Calculated properties

A Sr dopant on a Ba site in BaNb4O6 (P4/mmm) (1 out of 4) was studied in SG4 (remark: doubtful: it includes the strain energy of another functional's geometry), where its substitution energy equals 0.35 eV.
A Cu dopant on a Co site in Mo2Rh3Co3 (P-6m2) (1 out of 9) was studied in SevenNet-l3i5 (machine-learned potential), where its substitution energy equals 0.05 eV.
A Bi dopant on a Te site in AuSbTe2 (Cmmm) (1 out of 16) was studied in r2SCAN meta-GGA (remark: doubtful), where its substitution energy equals 0.01 eV.
Within r2SCAN meta-GGA, a Cs dopant on a K site in ordered K0.2Na0.8I (Immm) (1 out of 5) is found to have a substitution energy of 0.30 eV.
A Cu dopant on a Co site in β-CoAl (1 out of 16) was studied in HSE06 hybrid DFT, where its substitution energy equals 1.22 eV.
A Ba dopant on a La site (next to 1 Bi, 3 Sb and 2 Te) in La6BiSb3Te2 (P-1) (1 out of 18) was studied in GAM (remark: doubtful: it includes the strain energy of another functional's geometry), where its substitution energy equals 0.10 eV.
Within HSE06 hybrid DFT, a Bi dopant on a Sb site (site 2 of 2) in BaAgSb (P-6m2) (1 out of 12) (remark: doubtful: it includes the strain energy of another functional's geometry) is found to have a substitution energy of 0.39 eV.
A Se dopant on a C site in MAX-phase Ti2GaC (1 out of 8) was studied in HSE06 hybrid DFT, where its substitution energy equals 2.47 eV.
Within r2SCAN meta-GGA, Si substituting for Mo in BaMoO4 (C2/c) (1 in 4) is found to have a substitution energy of 2.81 eV.
Within r2SCAN meta-GGA, a Ga dopant on an In site in CuInBrI3 (P1) (1 out of 5) is found to have a substitution energy of 0.14 eV.
Within DFT (PBEsol), a Sc dopant on a Zr site (site 1 of 2) in ordered Hf0.5Zr0.375Ti0.125 (Pmn2_1) (1 out of 12) is found to have a substitution energy of -0.06 eV.
Au substituting for Mo in MoAl5 (P6322) (1 in 8) was studied in DFT (PBEsol), where its substitution energy equals 1.44 eV.
Within HSE06 hybrid DFT, Cd substituting for Al (next to 6 Al, 4 Ni and 4 Ru) in RuRhNiAl3 (P4mm) (1 in 12) is found to have a substitution energy of 2.64 eV.
A Li dopant on a Hg site (site 2 of 3) in ordered Hg0.6Zn0.4Se (Cm) (1 out of 9) was studied in MACE-MPA-0 (machine-learned potential), where its substitution energy equals -1.62 eV.
A Br dopant on a Se site in CdAl2S3Se (P1) (1 out of 5) was studied in SevenNet-0 (machine-learned potential), where its substitution energy equals -0.25 eV.
An In dopant on a Bi site in Sr4GaBi (C2/c) (1 out of 4) was studied in HSE06 hybrid DFT, where its substitution energy equals 1.38 eV.